| Crystal | Space group | System | Theory | Remark | Result |
|---|---|---|---|---|---|
| tetragonal Li-Sn compound Li₈Sn | I4/mmm | - | mBEEF | - | formation energy from the elements -0.20 eV/atom |
| tetragonal Pd-Zn compound Pd₄Zn₅ | I4/mmm | - | PBEsol | - | volume per atom 14.0 A^3/atom |
| Ca2MnI6 | P-31m | at 1 GPa | evGW0@r2SCAN | - | calculated E_g 4.87 eV |
| LiInGeS4 | I-4 | - | PBEsol+D3 | - | average electron effective mass 0.35 mₑ |
| Nb5WMn4 | P4/mmm | - | PET-OMat-S (machine-learned potential) | - | bulk elastic modulus 211 GPa |
| trigonal Hf-Zr-Ti-Al compound HfZr₃Ti₃Al | P3m1 | - | r2SCAN | - | calculated E_g 0.00 eV |
| rhombohedral Co₂NiSi₂ (cobalt nickel silicide) | R3m | - | PET-OMat-S (machine-learned potential) | without LO-TO splitting | highest optical phonon frequency at Γ 377 cm⁻¹ |
| MnPtCu2 | P4/mmm | - | vdW-DF | - | volume per atom 14.2 A^3/atom |